DFT results

Formula  Symmetry  Functional  Elastic constant C33 [GPa]  Elastic constant C44 [GPa]  Elastic constant C66 [GPa]  experiment
Mg$_2$Si  No. 225  rev-vdW-DF2  116  45.4  45.4  C44 46.4 GPa